Computed values

Task: estimate the GGA-PBEsol result for the band of the N-H stretch of NH bonded to N and Ru (one mode per cell) at the reacting site after the step O-Ru(EtCp)* + N2H4 → O-Ru(NHNH2)* + EtCpH (earlier: Ru(EtCp)(dmpd) binds at O-H and loses dmpd as Hdmpd; dmpd = 2,4-dimethylpentadienyl) on OH-terminated α-cristobalite SiO2(101) with 4.9 single Si-OH groups per nm² (1.6 nm² per periodic cell) (remark: not checked against measurements; the product may have lower forms).
Answer: infrared intensity (per cell, field normal to the surface) 3.2 km/mol

Task: estimate the r²SCAN+rVV10 result for the band of the antisymmetric Si-C stretch of CH3 bonded to Si (mixed with the rock of CH3 bonded to Si; the lower in wavenumber of 2 such; 2 modes per cell) at the reacting site after the step N-H* + SiMe3(NMe2) → N-SiMe3* + HNMe2 on a-Si3N4 surface model with NH2 and NH terminations (areal densities of 4.3 and 4.3 nm⁻², respectively) (1.2 nm² per periodic cell) (remark: not checked against measurements; one small patch, and a learned potential made the glass; the product may have lower forms).
Answer: infrared intensity (per cell, field normal to the surface) 1.4 km/mol

Q: What does rev-vdW-DF2 give for the band of the twist of CH2 bonded to C and N (mixed with the wag of CH2 bonded to C and N; 4 modes per cell) at the reacting site after the step Hf(NEtMe)4 → Hf(NEtMe)3* + NEtMe* on bare Si(100), with buckled dimers (p(2×2)) (1.2 nm² cell) (remark: not checked against measurements; the product may have lower forms)?
A: The infrared intensity (per cell, field normal to the surface) is 1.6 km/mol.

Q: What does GGA-PBEsol give for the band of the bend of OH bonded to Si (one mode per cell) at the reacting site after the step O-SiH2(NEt2)* + H2O → O-SiH2(OH)* + HNEt2 (earlier: SiH2(NEt2)2 binds at O-H and loses NEt2 as HNEt2) on amorphous InGaZnO4 slab bearing 6.9 OH per square nanometer of surface (1.2 nm² per periodic cell) (remark: not checked against measurements; one small patch, and a learned potential made the glass; the product may have lower forms)?
A: The infrared intensity (per cell, field normal to the surface) is 2.0 km/mol.